Simulation summary

Formula, Space group, Functional, Result
PtCuGa, "P3m1, trigonal", DFT-r2SCAN, nearest-neighbour Cu–Ga distance 2.49 Å; nearest-neighbour Pt–Ga distance 2.54 Å
Y₂AgBi₄, "P4̄m2, tetragonal", r2SCAN+rVV10, nearest-neighbour Ag–Bi distance 2.78 Å; distance between nearest bismuth atoms 3.20 Å; nearest-neighbour Y–Ag distance 3.23 Å
YCu₄Zn, "F4̄3m, cubic", DFT-r2SCAN, distance between nearest copper atoms 2.46 Å; nearest-neighbour Cu–Zn distance 2.91 Å; nearest-neighbour Y–Cu distance 2.92 Å
CdCoTeO₆, "P3̄1c, trigonal", r2SCAN+U, nearest-neighbour Co–O distance 1.88 Å; nearest-neighbour Te–O distance 1.93 Å; nearest-neighbour Cd–O distance 2.30 Å